Simulation summary

Task: estimate the r²SCAN+rVV10 result for NaSr4B3N6 (Im-3m).
Answer: bulk modulus 82 GPa

Q: What does DFT (r2SCAN) give for Zn3AsTe2 (Cc)?
A: The bulk modulus is 53 GPa.

Task: estimate the DFT-PBEsol result for BeAl2C2 (P1).
Answer: bulk modulus 171 GPa

Task: estimate the DFT (r2SCAN) result for Ni2CuP2 (Cmcm).
Answer: bulk modulus 145 GPa

Q: What does DFT-PBEsol give for Zr2Ru3Si (P63/mmc)?
A: The bulk modulus is 216 GPa.

Q: What does DFT (r2SCAN) give for K2Nb5O9 (P4/mmm)?
A: The bulk modulus is 197 GPa.

Q: What does DFT (r2SCAN) give for KInNb2B4O12 (Pc)?
A: The bulk modulus is 37 GPa.

Task: estimate the r²SCAN+rVV10 result for NaSbTe2 (R-3m).
Answer: bulk modulus 34 GPa